Calculated properties

Fe–La pair (neutral atoms, isolated), collision: head-on, energy: CM frame, electronic state: lowest found / scalar-relativistic PBE0 (remark: not checked against measurements) / distance of closest approach (at 1000 eV): 0.623 Å / distance of closest approach (at 3000 eV): 0.4485 Å
Ge–Ag pair (neutral atoms, isolated), collision: head-on, energy: CM frame, electronic state: lowest found / scalar-relativistic Hartree-Fock (remark: not checked against measurements) / distance of closest approach (at 1 eV): 2.031 Å / distance of closest approach (at 3 eV): 1.868 Å / distance of closest approach (at 10 eV): 1.618 Å / distance of closest approach (at 30 eV): 1.375 Å / distance of closest approach (at 100 eV): 1.115 Å / distance of closest approach (at 300 eV): 0.880 Å
Cl–Ir pair (neutral atoms, isolated), collision: head-on, energy: CM frame, electronic state: lowest found / scalar-relativistic CCSD(T) (remark: not checked against measurements) / distance of closest approach (at 300 eV): 0.833 Å / distance of closest approach (at 1000 eV): 0.599 Å / distance of closest approach (at 3000 eV): 0.423 Å
Ti–Zn pair (neutral atoms, isolated), collision: head-on, energy: CM frame, electronic state: lowest found / scalar-relativistic r2SCAN (remark: not checked against measurements) / distance of closest approach (at 300 eV): 0.727 Å / distance of closest approach (at 1000 eV): 0.521 Å / distance of closest approach (at 3000 eV): 0.3592 Å
C–Se pair (neutral atoms, isolated), collision: head-on, energy: CM frame, electronic state: lowest found / scalar-relativistic PBE0 (remark: not checked against measurements) / distance of closest approach (at 1000 eV): 0.3758 Å / distance of closest approach (at 3000 eV): 0.2298 Å
an isolated pair of neutral Ar and Ti atoms, lowest electronic state found, head-on collision, by centre-of-mass energy / scalar-relativistic CCSD(T) (remark: not checked against measurements) / distance of closest approach (at 1000 eV): 0.4741 Å / distance of closest approach (at 3000 eV): 0.3104 Å
H–S pair (neutral atoms, isolated), collision: head-on, energy: CM frame, electronic state: lowest found / scalar-relativistic PBE0 (remark: not checked against measurements) / distance of closest approach (at 1000 eV): 0.1177 Å / distance of closest approach (at 3000 eV): 0.0543 Å
P–Tl pair (neutral atoms, isolated), collision: head-on, energy: CM frame, electronic state: lowest found / scalar-relativistic Hartree-Fock (remark: not checked against measurements; lacks spin-orbit coupling, which matters here) / distance of closest approach (at 1 eV): 2.138 Å / distance of closest approach (at 3 eV): 1.936 Å / distance of closest approach (at 10 eV): 1.658 Å / distance of closest approach (at 30 eV): 1.377 Å / distance of closest approach (at 100 eV): 1.082 Å
H–Ga pair (neutral atoms, isolated), collision: head-on, energy: CM frame, electronic state: lowest found / scalar-relativistic r2SCAN (remark: not checked against measurements) / distance of closest approach (at 1 eV): 1.092 Å / distance of closest approach (at 3 eV): 1.014 Å / distance of closest approach (at 10 eV): 0.855 Å / distance of closest approach (at 30 eV): 0.655 Å / distance of closest approach (at 100 eV): 0.4354 Å / distance of closest approach (at 300 eV): 0.2862 Å
Cr–Ba pair (neutral atoms, isolated), collision: head-on, energy: CM frame, electronic state: lowest found / scalar-relativistic MP2 (remark: not checked against measurements) / distance of closest approach (at 1 eV): 2.447 Å / distance of closest approach (at 3 eV): 2.036 Å / distance of closest approach (at 30 eV): 1.383 Å / distance of closest approach (at 100 eV): 1.105 Å / distance of closest approach (at 300 eV): 0.864 Å / distance of closest approach (at 1000 eV): 0.617 Å
an isolated pair of neutral Ar and Tc atoms, lowest electronic state found, head-on collision, by centre-of-mass energy / scalar-relativistic PBE0 (remark: not checked against measurements) / distance of closest approach (at 1 eV): 2.272 Å / distance of closest approach (at 3 eV): 1.956 Å / distance of closest approach (at 10 eV): 1.616 Å / distance of closest approach (at 30 eV): 1.335 Å / distance of closest approach (at 100 eV): 1.038 Å / distance of closest approach (at 300 eV): 0.804 Å
an isolated pair of neutral I and Hg atoms, lowest electronic state found, head-on collision, by centre-of-mass energy / scalar-relativistic MP2 (remark: not checked against measurements) / distance of closest approach (at 1000 eV): 0.782 Å / distance of closest approach (at 3000 eV): 0.574 Å
an isolated pair of neutral S atoms, lowest electronic state found, head-on collision, by centre-of-mass energy / scalar-relativistic LDA (remark: not checked against measurements) / distance of closest approach (at 1000 eV): 0.4275 Å / distance of closest approach (at 3000 eV): 0.2631 Å
Pd–Os pair (neutral atoms, isolated), collision: head-on, energy: CM frame, electronic state: lowest found / scalar-relativistic r2SCAN (remark: not checked against measurements) / distance of closest approach (at 300 eV): 0.961 Å / distance of closest approach (at 1000 eV): 0.732 Å / distance of closest approach (at 3000 eV): 0.539 Å
an isolated pair of neutral Ca and Rh atoms, lowest electronic state found, head-on collision, by centre-of-mass energy / scalar-relativistic r2SCAN (remark: not checked against measurements) / distance of closest approach (at 1 eV): 1.635 Å / distance of closest approach (at 3 eV): 1.566 Å / distance of closest approach (at 10 eV): 1.431 Å / distance of closest approach (at 30 eV): 1.252 Å / distance of closest approach (at 100 eV): 1.015 Å / distance of closest approach (at 300 eV): 0.803 Å
Li–Cr pair (neutral atoms, isolated), collision: head-on, energy: CM frame, electronic state: lowest found / scalar-relativistic CCSD(T) (remark: not checked against measurements; less sure, as one determinant describes the pair poorly) / distance of closest approach (at 1 eV): 1.683 Å / distance of closest approach (at 3 eV): 1.461 Å
Ca–Y pair (neutral atoms, isolated), collision: head-on, energy: CM frame, electronic state: lowest found / scalar-relativistic r2SCAN (remark: not checked against measurements) / distance of closest approach (at 1 eV): 2.280 Å / distance of closest approach (at 3 eV): 2.007 Å / distance of closest approach (at 10 eV): 1.684 Å / distance of closest approach (at 30 eV): 1.394 Å / distance of closest approach (at 100 eV): 1.076 Å / distance of closest approach (at 300 eV): 0.816 Å
Br–Tc pair (neutral atoms, isolated), collision: head-on, energy: CM frame, electronic state: lowest found / scalar-relativistic Hartree-Fock (remark: not checked against measurements) / distance of closest approach (at 1 eV): 1.962 Å / distance of closest approach (at 3 eV): 1.869 Å / distance of closest approach (at 10 eV): 1.673 Å / distance of closest approach (at 30 eV): 1.433 Å / distance of closest approach (at 100 eV): 1.146 Å / distance of closest approach (at 300 eV): 0.892 Å
In–Lu pair (neutral atoms, isolated), collision: head-on, energy: CM frame, electronic state: lowest found / scalar-relativistic PBE0 (remark: not checked against measurements) / distance of closest approach (at 1 eV): 2.222 Å / distance of closest approach (at 3 eV): 2.075 Å / distance of closest approach (at 10 eV): 1.815 Å / distance of closest approach (at 30 eV): 1.530 Å / distance of closest approach (at 100 eV): 1.223 Å / distance of closest approach (at 300 eV): 0.966 Å
Ca–As pair (neutral atoms, isolated), collision: head-on, energy: CM frame, electronic state: lowest found / scalar-relativistic CCSD(T) (remark: not checked against measurements) / distance of closest approach (at 1 eV): 2.107 Å / distance of closest approach (at 3 eV): 1.914 Å / distance of closest approach (at 10 eV): 1.621 Å / distance of closest approach (at 30 eV): 1.328 Å / distance of closest approach (at 100 eV): 1.035 Å / distance of closest approach (at 300 eV): 0.768 Å
an isolated pair of neutral Tc and Sb atoms, lowest electronic state found, head-on collision, by centre-of-mass energy / scalar-relativistic ωB97M-V (remark: not checked against measurements) / distance of closest approach (at 1 eV): 1.993 Å / distance of closest approach (at 3 eV): 1.901 Å / distance of closest approach (at 10 eV): 1.728 Å / distance of closest approach (at 30 eV): 1.509 Å / distance of closest approach (at 100 eV): 1.222 Å / distance of closest approach (at 300 eV): 0.957 Å
an isolated pair of neutral S and Kr atoms, lowest electronic state found, head-on collision, by centre-of-mass energy / scalar-relativistic CCSD(T) (remark: not checked against measurements) / distance of closest approach (at 1 eV): 2.455 Å / distance of closest approach (at 3 eV): 1.875 Å / distance of closest approach (at 10 eV): 1.581 Å / distance of closest approach (at 30 eV): 1.326 Å / distance of closest approach (at 100 eV): 1.041 Å / distance of closest approach (at 300 eV): 0.766 Å
Al–Ru pair (neutral atoms, isolated), collision: head-on, energy: CM frame, electronic state: lowest found / scalar-relativistic MP2 (remark: not checked against measurements) / distance of closest approach (at 3000 eV): 0.345 Å
Al–Mn pair (neutral atoms, isolated), collision: head-on, energy: CM frame, electronic state: lowest found / scalar-relativistic r2SCAN (remark: not checked against measurements) / distance of closest approach (at 1000 eV): 0.4351 Å / distance of closest approach (at 3000 eV): 0.2866 Å